Simulation summary

[r2SCAN + SOC] Sr2BiInSe5 [Cmc21]: r2SCAN+SOC band gap = 1.33 eV
[r2SCAN + SOC] tristrontium aluminate [I4/mmm, tetragonal]: r2SCAN+SOC band gap = 2.64 eV [experiment: Sr3Al2O6 (Pa-3): band gap = 6.3 eV]
[r2SCAN + SOC] CsRbHgBr4 [P21/m]: r2SCAN+SOC band gap = 2.64 eV
[r2SCAN + SOC] strontium gallate [P21, monoclinic]: r2SCAN+SOC band gap = 3.72 eV [experiment: SrGa2O4 (phase not stated): optical gap = 4.7 eV (optical absorption)]